According to PBEsol, W$_5$Ti$_4$ (P-3m1) (remark: without LO-TO splitting) has a highest zone-center phonon of 251 cm⁻¹. According to MACE-MPA-0 (machine-learned potential), TiTaMo5 (Fmm2) (remark: without LO-TO splitting) has a highest zone-center phonon of 230 cm⁻¹. According to PBEsol, LiRbSe (P4/nmm) (uniaxial strain ∥ [100]: +1.2%) (remark: without LO-TO splitting) has a highest zone-center phonon of 354 cm⁻¹. According to SevenNet-l3i5 (machine-learned potential), GaIr$_4$Ca$_2$Si$_3$ (P-4m2) (remark: without LO-TO splitting) has a highest zone-center phonon of 415 cm⁻¹. At the SevenNet-0+D3(BJ) (machine-learned potential) level, Be$_2$SrCs$_2$F$_8$ (R-3m) (remark: without LO-TO splitting) shows a highest zone-center phonon of 852 cm⁻¹. At the Stillinger-Weber (force field) level, Zn6SSe2Te3 (Pmm2) (remark: without LO-TO splitting) shows a highest zone-center phonon of 418 cm⁻¹. According to r2SCAN, VCu$_3$S$_3$Te (R3m) (remark: without LO-TO splitting) has a highest zone-center phonon of 443 cm⁻¹. According to PBEsol, Al$_3$B$_3$P$_4$As$_2$ (P3m1) (remark: without LO-TO splitting) has a highest zone-center phonon of 741 cm⁻¹. At the MACE-MPA-0 (machine-learned potential) level, Al$_4$Ga$_2$ZnLa (P4/mmm) (remark: without LO-TO splitting) shows a highest zone-center phonon of 306 cm⁻¹. At the SevenNet-0 (machine-learned potential) level, Cu$_7$Pt$_5$ (Cm) (remark: without LO-TO splitting) shows a highest zone-center phonon of 226 cm⁻¹. According to PBEsol, NbZrC$_2$ (P-3m1) (remark: without LO-TO splitting) has a highest zone-center phonon of 684 cm⁻¹. According to PET-OMat-S (machine-learned potential), Mo$_2$Zr$_4$C$_3$ (P3m1) (remark: without LO-TO splitting) has a highest zone-center phonon of 558 cm⁻¹.